bare rhodium (111) substrate, band of the rock of CH3 bonded to two Rh (the higher in wavenumber of 2 such; one mode per cell) at the reacting site after the step AlMe3 → AlMe2* + Me*, 1.0 nm² cell by rev-vdW-DF2 (remark: such values missed their lab check in r2SCAN+rVV10; the product may have lower forms) -> harmonic wavenumber 760 1/cm
cubic La2O3 (No. 206), Zr_{La}, on the 8a site with 6 O neighbours at a mean 2.45 Å, with the pure elements as reservoirs by r2SCAN with HSE06 band edges (remark: a lower state may be missing; not checked against measurements) -> defect formation energy at mid-gap -0.68 eV, equilibrium charge state for a mid-gap Fermi level 1 e